Simulation summary

CuLaCa (Cmcm), in the CaLaNi lattice; r²SCAN (remark: without LO-TO splitting); highest Γ-point phonon frequency 173 1/cm
InSc2YN4 (Pmmm); TM; E_f -1.38 eV atom⁻¹
CoReB2 (Amm2); GGA-PBEsol; E_f -0.30 eV atom⁻¹
Ca2Mg3Cu (R-3m); GGA-PBEsol; density of electronic states g(E) within roughly 0.2 eV on either side of the Fermi level 0.704 states/eV per atom; GH 17.88 GPa; Hill-averaged Young's modulus 46.09 GPa; elastic constant C11 60.17 GPa; elastic constant C12 24.74 GPa; elastic constant C13 24.18 GPa